DFT results

According to DFT (LDA), a (100)-cut slab of ordered Cs₀.₆Rb₀.₄I (about 8 Å thick ({211} on the underlying cubic axes)) has an ionization potential of 4.88 eV.
According to TPSS, the (110) face of magnesium tin nitride (MgSnN₂) [I4̄2d] (3.4 Å film) has an ionization potential of 5.31 eV.
According to rev-vdW-DF2, the (010) surface of PbSn2Te3 [Immm] (15.9 Å film) has an ionization potential of 4.44 eV.
According to SOGGA, AsGa₆P₅(101̄0) surface [P31m] (5.8 Å film) has an ionization potential of 5.54 eV.
According to r2SCAN+rVV10, the (010) surface of Ag2SnSSe2 [Cmc21] (3.6 Å film) has an ionization potential of 5.30 eV.
At the DFT-PBEsol level, Ba₃N₂OZn(110) surface [P4/mmm] (11.5 Å film) shows an ionization potential of 2.35 eV.
According to HISS, the (10-10) surface of Rb2AgRhCl6 [P-3m1] (12.0 Å film) has an ionization potential of 6.61 eV.
According to rVV10, a freestanding sheet of CoC₄N₂H₄Cl₂ [Cmmm] (3 layers) (remark: doubtful) has an ionization potential of 4.61 eV.
According to r2SCAN+D3(BJ)-ATM, FrLiMgTe₂(100) surface [I4̄m2] (6.9 Å film) (remark: doubtful: the cells may differ in a second way, such as a distortion that only some of them made, so their differences needn't come from the stated change) has an ionization potential of 4.36 eV.
At the DFT (LDA) level, Ca₂MgSe₃(100) surface [Immm] (6.1 Å film) shows an ionization potential of 4.23 eV.
According to DFT-HSE06, ordered In₀.₄Ga₀.₆P₀.₄Sb₀.₆(010) surface [Cm] (8.5 Å film) has an ionization potential of 5.24 eV.
At the DFT-PBEsol level, a (010)-cut slab of Ca₂O₄V (about 14 Å thick (on the ordered crystal's own axes), with Mg for the outermost Ca) shows an ionization potential of 3.76 eV.
According to DFT-r2SCAN, H₆IrLiRb₂(112̄0) surface [P3̄m1] (8.9 Å film) has an ionization potential of 4.23 eV.
According to HLE17, a freestanding sheet of MoPtS₆Sn [P312] (3 layers) (remark: doubtful: the cells may differ in a second way, such as a distortion that only some of them made, so their differences needn't come from the stated change) has an ionization potential of 7.26 eV.
According to DFT-HSE06, zircon-type cerium(IV) orthosilicate(110) surface (4.9 Å film) has an ionization potential of 8.35 eV.
At the DFT-r2SCAN level, CsInP₂Zn(010) surface [C2/m] (4.2 Å film) shows an ionization potential of 4.03 eV.
At the DFT-HSE06 level, cubic potassium germanium fluoride(110) surface (5.8 Å film) shows an ionization potential of 10.13 eV.
At the DFT (LDA) level, the (11-20) surface of Ga3Al2N3P2 [R3m] (6.8 Å film) shows an ionization potential of 5.32 eV.
According to DFT-PBEsol, the (110) surface of BeHgS2 [I-42d] (3.8 Å film) has an ionization potential of 6.43 eV.
According to DFT-HSE06, ordered GaP₀.₄As₀.₄Sb₀.₂(100) surface [C2] (13.4 Å film) has an ionization potential of 5.06 eV.
According to DFT-HSE06, C₃Si₂W(100) surface [I4̄m2] (4.7 Å film) has an ionization potential of 5.36 eV.
At the rVV10 level, a freestanding sheet of RhSbSe₄ [C2/m] (2 layers) shows an ionization potential of 5.63 eV.
According to DFT (LDA), Pb₄SnTe₅(100) surface [I4/mmm] (4.5 Å film) has an ionization potential of 4.89 eV.
At the HSE12s level, GeO₄Ti(100) surface [C2/m] (9.3 Å film) shows an ionization potential of 7.51 eV.